DFT results

## TiSn3O8 in Immm, -4.5% uniaxial strain along [100], other dimensions held
DFT-PBE results
lowest optical phonon at the zone centre (negative if imaginary): 87.75 cm⁻¹

## ordered In0.5Ga0.5P0.5As0.5 in Pmm2, uniaxial strain ε = -1.2% along [010]
SevenNet-l3i5+D3(BJ) (machine-learned potential) results
lowest optical phonon at the zone centre (negative if imaginary): 76.88 cm⁻¹

## Al2NP in P3m1, under biaxial strain of +1% in the (0001) plane
DFT-PBEsol results
lowest optical phonon at the zone centre (negative if imaginary): 146.2 cm⁻¹

## ordered Si0.75Sn0.25 in P-4m2, under biaxial strain of -0.8% in the (001) plane
GFN1-xTB (tight binding) results
lowest optical phonon at the zone centre (negative if imaginary): 71.64 cm⁻¹

## Ga2InScO6 in P3m1, under 6 GPa pressure
DFT-PBEsol results
lowest optical phonon at the zone centre (negative if imaginary): 80.30 cm⁻¹
mean electronic relative permittivity: 4.559
long-wavelength refractive index (mean over directions): 2.135
birefringence (extraordinary less ordinary index): -0.032

## ordered SnPtS3.5Se0.5 in P3m1
PET-OMAD-S+D3(BJ) (machine-learned potential) results
remark: doubtful: it relaxed to a cell whose proportions differ from the given one's by over 8%
lowest optical phonon at the zone centre (negative if imaginary): 28.78 cm⁻¹

## ordered Hf0.5Zr0.5 in P-6m2, under biaxial strain of -3% in the (0001) plane
PET-OMAD-S (machine-learned potential) results
lowest optical phonon at the zone centre (negative if imaginary): 51.08 cm⁻¹

## AgCoFe2 in Pmmm
EAM (force field) results
lowest optical phonon at the zone centre (negative if imaginary): 102.6 cm⁻¹